Simulation summary

- substitutional F on the O site in amorphous In-Ga-O (In:Ga = 3:1), O site originally coordinated by Ga (1.85 Å) and three In (2.17, 2.31 and 2.32 Å): DD-PBE0 (remark: a learned potential made the glass; not checked against measurements; one site in one model) reaction energy of filling the O vacancy (negative if favourable) (from ½F2, charge 0 when empty and +1 when filled, Fermi level at the conduction band minimum) -4.00 eV, reaction energy of filling the O vacancy (negative if favourable) (from ½F2, charge +2 when empty and +1 when filled, Fermi level at the conduction band minimum) -4.67 eV